In,Ta-codoped polar orthorhombic HfO₂ (Pca2₁) with 12.5% In and 12.5% Ta on the cation sites, fully relaxed, single Hf₂₄In₄Ta₄O₆₄ SQS | r2SCAN+rVV10 | effective coordination number of In 6.5 | mean bond length of In 2.191 Å | effective coordination number of Hf 6.7 | mean bond length of Hf 2.130 Å | effective coordination number of Ta 6.5 | mean bond length of Ta 2.041 Å